Simulation summary

Within rev-vdW-DF2//r2SCAN+rVV10, the ligand transfer F* + HI → I* + HF, which hands I to a top Hf atom (originally bonded to 6 F) on HfF4(100) (1.52 nm² cell) (remark: r2SCAN+rVV10 missed its lab check on barriers; a lower path may exist) is found to have an E_a from the adsorbed state of 0.64 eV, an E_TS − E_separated reactants of 0.16 eV, an E_a,rev (from the adsorbed products) of 0.12 eV and a maximum energy climb along the path through desorption, from any state to a later one of 0.90 eV.
Within rev-vdW-DF2, the conversion of adsorbed H2O to adsorbed OH plus adsorbed hydrogen on Ru(0001) covered beforehand by 1.3 hfac per nm² (1.59 nm² cell, hfac: hexafluoroacetylacetonate) (remark: this method missed its lab check on clean surfaces' barriers; the barrier may be too high, as the path starts above the reactants' lowest state; any barrier to entering the layer is left out) is found to have a TS energy vs. gas-phase reactant of 0.17 eV.
Within PBEsol, cubic zinc-blende ZnO with Al substituted on 8.33% of the cation sites and 4.17% of the cation sites left vacant for charge compensation (no applied stress, one SQS realization with cell contents Zn42Al4O48) (remark: not checked against measurements) is found to have an energy above the wurtzite phase of 17.9 meV per formula unit.
An In atom (bonded to 5 O; 3.02 Å from the defect) at an O vacancy holding two H (charge +2; as one H on metal and a hydroxyl; the missing O was bonded to 2 In and 2 Ga; nearest metals Ga at 1.9 Å, Ga at 2.4 Å, In at 2.5 Å, In at 3.0 Å and In at 3.4 Å) in amorphous In-Ga-Zn-O (In:Ga:Zn = 2:3:1) was studied in r2SCAN (remark: such values missed their lab check, which had only other elements; a learned potential made the glass), where its ¹¹⁵In nuclear quadrupole coupling constant (C_Q) equals 309 MHz and its EFG tensor asymmetry equals 0.06.
Within rev-vdW-DF2, Rh_5 on hydroxylated m-HfO2(-111) (2.3 terminal and 2.3 bridging OH groups per nm²) (best structure from the search, no reaction with the substrate) (remark: the same calculation in r2SCAN+rVV10 missed its lab check; rests on an intact structure that is metastable against reacting with the surface) is found to have an energy cost of dividing into two surface-bound clusters with 3 and 2 atoms of 3.03 eV.
Cl atom transfer from adsorbed NiCl2 to the Al-terminated NiAl(100) surface, leaving NiCl* was studied in r2SCAN+rVV10//rev-vdW-DF2 (remark: the same calculation in rev-vdW-DF2 missed its lab check; it probably has a faster way to split), where its forward activation barrier from the adsorbed reactant equals 0.22 eV and its TS energy vs. gas-phase reactant equals -5.15 eV.
Within HSE06, a Si dangling bond (backed by three C) with B in place of the Si near the interface of SiO2 on the polar faces of 4H-SiC (model 3) (0.7 Å into the 4H-SiC from interface 1, the Si face, (0001), of 4H-SiC against SiO2) (remark: one site in one model) is found to have a net spin moment, q = -1 of 1 μB, a shortest interatomic distance from the B atom to a bonded neighbour, C, charge state -1 of 1.656 Å, an IAO charge of the B atom, charge state -1 of -0.03 e and a largest local magnetic moment by Hirshfeld analysis, on B, charge state -1 of 0.27 μB.
Within r2SCAN+rVV10, a Ruddlesden-Popper Sr5Ti4O13 supercell (2 f.u.) in which Pb replaces 2 of the Sr atoms (lowest-energy configuration found, zero stress, SG P-1, ideal RP-cell axes a ≤ b) (remark: this method missed its lab check) is found to have a frequency of the soft mode polarized along a of 53 1/cm, a soft-mode frequency (E ∥ b) of 59 1/cm, a frequency of the soft mode polarized along c of 66 1/cm, a ratio of the soft-mode dielectric strength to the ionic permittivity along a of 0.16, a relative contribution of the soft mode to the lattice dielectric constant along b of 0.11 and a c-axis soft-mode contribution normalized to the c-axis ionic dielectric constant of 0.35.
Within TASK on r2SCAN+rVV10 geometries, a short-circuited Pt(001)/PbTiO3(001)/Pt(001) capacitor with a tetragonal P4mm film (17 cation layers with PbO termination, fcc Pt coherently strained to the film in-plane, ideal abrupt interfaces, single domain, full Ba substitution of the outermost cation plane at the top interface, polarization directed toward the bottom interface) (remark: not checked against measurements) is found to have an electron barrier shift ΔΦ_e at the upper interface (nonstoichiometric minus stoichiometric) of 0.27 eV.
Within r2SCAN, an O atom (bonded to 2 In, 1 Ga and 1 Zn; 3.39 Å from the defect) at an O vacancy (charge +2; the missing O was bonded to 3 In and 1 Zn; nearest metals In at 2.3 Å, In at 2.3 Å, In at 2.4 Å, Zn at 2.8 Å and Zn at 3.3 Å) in amorphous In-Ga-Zn-O (In:Ga:Zn = 2:1:3) (remark: such values missed their lab check; a learned potential made the glass) is found to have a NQCC C_Q for ¹⁷O of -1.21 MHz and an EFG tensor asymmetry of 0.26.
Within r2SCAN, the N_{O} defect in A-La2O3 (net spin moment: 2 μB for charge +3, 1 μB for charge +2) (remark: one charge is never the lowest (negative U); such barriers missed their lab check, and real ones can be far lower) is found to have an electron capture barrier from Marcus theory (initial charge state +3) of 1.10 eV.
An O atom (neighbours Ga at 1.83 Å (which has 4 O), Ga at 1.89 Å (4 O), In at 2.20 Å (5 O)) in amorphous In-Ga-Zn-O (In:Ga:Zn = 1:4:1) (pristine, quenched model 3, 1 eV broadening, energies calibrated against the measured ZnO peak) was studied in r2SCAN with a full core hole (remark: such values missed their lab check; a learned potential made the glass), where its onset energy of the oxygen K-edge NEXAFS spectrum at the 0.25 Mb level equals 532.55 eV, its O K-edge XAS centroid (528–548 eV) equals 538.48 eV, its photon energy of the 1st of 4 absorption maxima at the oxygen K edge equals 533.9 eV, its O K-edge NEXAFS peak energy (2nd peak out of 4) equals 536.5 eV, its energy of the 3rd of 4 peaks in the O K-edge XAS spectrum equals 539.3 eV and its O K-edge XANES peak energy (peak 4 of 4) equals 545.5 eV.